Calculated properties

Compound, Space group, Case, Theory, Result
yttrium nickel silicide Y₂NiSi, P2₁/m, "(100) surface plane, treated as non-magnetic", r²SCAN, electron work function 3.00 eV
zinc beryllium sulfide ZnBe₂S₃, Cc, -, r2SCAN+rVV10, ρ 3.13 g/cm3; signed distance to the hull of all other phases (positive above) 15 meV atom⁻¹; atomisation energy per atom 4.25 eV atom⁻¹
Zr7N8, P-1, (120) surface, r²SCAN, surface energy 1.46 J/m^2
triclinic rubidium niobate, -, -, r²SCAN, bulk modulus 45 GPa